{"formula": "(100) Ru3Cr surface", "sg": "Pmmn, no. 59", "case": "8.4-Å-thick slab", "xc": "r2SCAN+rVV10", "density of states within about 0.2 eV of the Fermi level [states/eV per atom]": 1.038}
{"formula": "Ti3ZrSe8", "sg": "R-3m, no. 166", "xc": "rVV10", "density of states within about 0.4 eV of the Fermi level [states/eV per atom]": 0.319, "shear modulus (Hill average) [GPa]": 13.59, "Young's modulus (Hill average) [GPa]": 36.04, "elastic constant C11 [GPa]": 98.72, "elastic constant C12 [GPa]": 24.57, "elastic constant C13 [GPa]": 14.00}
{"formula": "(100) PdTa8 surface", "sg": "I4/mmm, no. 139", "case": "4.8-Å-thick slab", "xc": "PBEsol", "remark": "doubtful", "density of states within about 0.2 eV of the Fermi level [states/eV per atom]": 0.939}
{"formula": "Cu4La2MgSi3", "sg": "P-4m2, no. 115", "case": "indium incorporated on the magnesium sublattice, 1 of 4 replaced", "xc": "r2SCAN+SOC", "density of states within about 0.4 eV of the Fermi level [states/eV per atom]": 0.384}
{"formula": "(100) RuLaAsO surface", "sg": "P4/nmm, no. 129", "case": "8.2-Å-thick slab", "xc": "r2SCAN", "surface energy [J/m²]": 1.45}
{"formula": "W7Ti", "sg": "P-4m2, no. 115", "case": "rhenium incorporated on the tungsten sublattice (site 2 of 3), 1 of 28 replaced", "xc": "mBEEF", "density of states within about 0.4 eV of the Fermi level [states/eV per atom]": 0.614}
{"formula": "(111) AuSr6Ba2 surface", "sg": "Fm-3m, no. 225", "case": "14.1-Å-thick slab", "xc": "r2SCAN", "surface energy [J/m²]": 0.33}
{"formula": "Mg2RuH4", "sg": "Cmcm", "case": "Mn substituting for Ru, 1 in 8", "xc": "r2SCAN", "net spin moment of the cell [μB]": 1, "largest spin moment on one atom [μB]": 0.851}
{"formula": "(101) AgTi2 surface", "sg": "I4/mmm, no. 139", "case": "14.1-Å-thick slab", "xc": "SG4", "work function [eV]": 3.33}
{"formula": "(100) Au6Zr2Sc surface", "sg": "C2/m, no. 12", "case": "8.6-Å-thick slab", "xc": "r2SCAN+SOC", "density of states within about 0.2 eV of the Fermi level [states/eV per atom]": 0.541}
{"formula": "In4CuMg", "sg": "I4/mcm, no. 140", "case": "neutral indium vacancy, periodic cell with 24 atoms", "xc": "rev-vdW-DF2", "density of states within about 0.4 eV of the Fermi level [states/eV per atom]": 0.375}
{"formula": "Ga3Au4Sr2Ge", "sg": "C222, no. 21", "case": "indium incorporated on the gallium sublattice (4-fold site), 1 of 9 replaced", "xc": "r2SCAN", "density of states within about 0.4 eV of the Fermi level [states/eV per atom]": 0.391}
{"formula": "ZnCs2Po2", "sg": "C2/c, no. 15", "case": "barium incorporated on the cesium sublattice, 1 of 12 replaced", "xc": "r2SCANh", "remark": "doubtful", "net spin moment of the cell [μB]": 0.500, "largest spin moment on one atom [μB]": 0.156}
{"formula": "Ga8PAs4Sb3", "sg": "Cm", "case": "neutral As vacancy (site 4 of 4), 32-atom cell, from the pure elements", "xc": "PBEsol+D3(BJ)", "remark": "doubtful: it includes the strain energy of another functional's geometry", "defect formation energy [eV]": 2.96}
{"formula": "ZnNi6Ru", "sg": "P4/mmm, no. 123", "case": "neutral interstitial hydrogen, periodic cell with 32 atoms", "xc": "HSE06", "density of states within about 0.4 eV of the Fermi level [states/eV per atom]": 0.623}
{"formula": "Sc6ZnSe5", "sg": "C2/m", "xc": "PET-OMat-S (machine-learned potential)", "lowest optical phonon at the zone centre (negative if imaginary) [cm⁻¹]": 94.57}